At the r2SCAN level, orthorhombic Mg$_2$ZnGa$_2$ (space group Amm2) shows a mean Bader basin volume (Mg) of 6.7 Å³, a mean Bader basin volume (Zn) of 21.6 Å³ and a mean Bader basin volume (Ga) of 27.1 Å³.
At the r2SCAN level, triclinic YAgW$_2$O$_8$ (space group P-1) shows a nearest neighbours (W–O) of 1.76 Å, a nearest neighbours (Ag–O) of 2.20 Å and a nearest neighbours (Y–O) of 2.26 Å.
According to r2SCAN, Sc3Ni20P6 (space group Fm-3m) has an interband ε2 (3 eV) of 13 and an interband ε2 (5 eV) of 7.3.
At the r2SCAN level, SrLa8Ir5 (space group C2/m) shows a states at the Fermi level per eV per atom of its element (Sr 4d) of 0.81, a states at the Fermi level per eV per atom of its element (La 5d) of 0.74, a states at the Fermi level per eV per atom of its element (La 4f) of 0.062 and a states at the Fermi level per eV per atom of its element (Ir 5d) of 0.13.
According to r2SCAN+U, orthorhombic Ba$_2$Ti$_5$O$_9$ (space group Pmm2) has a density of 5.49 g/cm³.
At the r2SCAN level, triclinic Ag$_4$Au$_7$Ge (space group P-1) shows a resistivity times mean free path along worst axis of 15.4 ×10⁻¹⁶ Ω m².
According to r2SCAN, tetragonal RuSn$_2$ (space group I4/mcm) has a mean interband ε2 from 800 to 2500 nm of 28.
At the r2SCAN+U+rVV10 level, triclinic TlSn$_2$VCl$_8$ (space group P-1) shows a nearest neighbours (V–Cl) of 2.35 Å, a nearest neighbours (Sn–Cl) of 2.61 Å and a nearest neighbours (Tl–Cl) of 3.14 Å.
At the r2SCAN level, orthorhombic ZrV$_2$B$_4$ (space group Immm) shows a reflectance (450 nm) of 47 %, a reflectance (550 nm) of 51 %, a reflectance (633 nm) of 54 % and a reflectance (650 nm) of 54 %.
At the r2SCAN level, Ba2Zn2AsPO (space group Cm) shows an elastic constant (C44) of 32.0 GPa, an elastic constant (C55) of 36.2 GPa, an elastic constant (C66) of 31.3 GPa, an elastic constant (C15) of 1.5 GPa, an elastic constant (C25) of 10.9 GPa and an elastic constant (C35) of -0.8 GPa.
According to r2SCAN, tetragonal Ca$_2$RhCu$_3$Ge$_4$ (space group P-4m2) has an absorption of a small sphere in water (400 to 700 nm) of 27 μm²/μm³ and an absorption of a small sphere in water (700 to 1350 nm) of 4.0 μm²/μm³.
According to r2SCAN, orthorhombic CaAg$_2$O$_4$ (space group Pbcm) has an electron density of states mass of 2.0 m_e, an effective density of conduction states at 300 K of 6.9e+19 per cm³, a distance to the next conduction band of 0.29 eV, a hole mass of 3.9 m_e, a hole density of states mass of 4.2 m_e and an effective density of valence states at 300 K of 2.2e+20 per cm³.
At the r2SCAN level, trigonal ScAl$_2$F$_9$ (space group P-3m1) shows an electrons per atom (filled shells, Sc 3d) of 1.0, a band centre from the valence band top (filled shells, Sc 3d) of -2.50 eV, an electrons per atom (filled shells, Al 3p) of 0.5, a band centre from the valence band top (filled shells, Al 3p) of -3.39 eV, an electrons per atom (filled shells, F 2p) of 5.7 and a band centre from the valence band top (filled shells, F 2p) of -1.82 eV.
According to HSE06, rhombohedral Ba$_2$BiAt (space group R-3m) has a theoretical least direct gap of 1.54 eV, a theoretical band gap with spin-orbit coupling of 0.90 eV and a theoretical least direct gap with spin-orbit coupling of 1.03 eV.
According to r2SCAN, tetragonal YbAg$_2$Si$_2$ (space group I4/mmm) has a shear modulus of 47.8 GPa, a Young's modulus of 122 GPa, a Poisson ratio of 0.28, a density of 7.98 g/cm³, a hydrostatic bulk modulus of 91.9 GPa and a universal anisotropy index of 0.10.
At the r2SCAN+rVV10 level, monoclinic K$_2$TlCaCl$_6$ (space group P2$_1$/c) shows a field gradient Vzz (K) of -0.91 ×10²¹ V/m², a field gradient's asymmetry (K) of 0.58, a quadrupole coupling size (K) of 1.32 MHz, a highest NQR line (K) of 0.697 MHz, a field gradient Vzz (Tl) of 2.59 ×10²¹ V/m² and a field gradient's asymmetry (Tl) of 0.66.
According to r2SCAN+rVV10, triclinic C$_{18}$H$_{13}$BF$_2$N$_2$O$_3$ (space group P-1) has an electron effective mass of 19.00 electron masses.
At the r2SCAN level, monoclinic Y$_3$Ni$_2$Ge$_4$ (space group C2/m) shows an interband ε2 (0.5 eV) of 50, an interband ε2 (0.75 eV) of 29, an interband ε2 (1 eV) of 26, an interband ε2 (1.25 eV) of 22, an interband ε2 (1.5 eV) of 20 and an interband ε2 (2 eV) of 14.
At the r2SCAN level, tetragonal VIr$_5$Ga$_4$ (space group P4/mmm) shows a magnetic moment of 0.0 μB per atom.
According to r2SCAN+U, CrF3 (space group Pnma) has a magnetic moment of 0.0 μB per atom.
At the r2SCAN+U level, monoclinic LaTi(PO$_4$)$_2$ (space group C2) shows a gap slope with pressure of -9.0 meV/GPa, a theoretical gap slope with log volume of 0.72 eV, a theoretical least direct gap slope with log volume of 0.56 eV, a log moment slope with log volume of 0.09 and a hydrostatic bulk modulus of 80.5 GPa.
At the HSE06 level, triclinic ScU$_3$O$_{10}$ (space group P-1) shows a theoretical least direct gap of 2.70 eV.
At the r2SCAN level, La5InS8 (space group I-4) shows a formation energy of -2.3 eV per atom.
At the r2SCAN+rVV10 shifted to the HSE06 gap level, monoclinic Na$_3$Nd$_2$SmTe$_6$ (space group C2/m) shows a refractive index at 589 nm (perpendicular to the ab plane) of 2.82, a refractive index at 589 nm (along b) of 3.15 and a refractive index at 589 nm (along a) of 3.15.